Calculated properties

[DFT-r2SCAN] IrNa2K3O6 [C2/m, monoclinic]: ΔEf = -1.38 eV atom⁻¹
[r2SCAN+rVV10] Ti3VS8 [R-3m]: ΔEf = -1.37 eV atom⁻¹
[DFT-r2SCAN] ZrAlGe [Cmcm]: ΔEf = -0.56 eV atom⁻¹
[DFT-r2SCAN] Al3Li4Ge3O12Cl sodalite: ΔEf = -2.46 eV atom⁻¹
[DFT-r2SCAN] Mo3Sc [Immm, orthorhombic]: ΔEf = 0.10 eV atom⁻¹
[DFT-r2SCAN] Mg23Y6As [Fm-3m, cubic]: ΔEf = -0.20 eV atom⁻¹
[r2SCAN+rVV10] C14H24AuKN2O6S2 [P-1, triclinic]: ΔEf = -0.30 eV atom⁻¹
[DFT-r2SCAN] Sn6Au4La [I-42m, tetragonal]: ΔEf = -0.27 eV atom⁻¹
[r2SCAN+rVV10] AcPbNaCl6 [P4_2nm, tetragonal]: ΔEf = -2.17 eV atom⁻¹
[DFT-r2SCAN] Y2PtGe6 [Cmce]: ΔEf = -0.66 eV atom⁻¹
[DFT-r2SCAN] Rh3Si7 [Im-3m, cubic]: ΔEf = -0.41 eV atom⁻¹
[DFT-r2SCAN] magnesium sulphate (MgSO4) [F-43m, cubic]: ΔEf = -2.04 eV atom⁻¹; vs observed: MgSO4 (phase not stated): formation enthalpy = -1288 kJ/mol (298 K)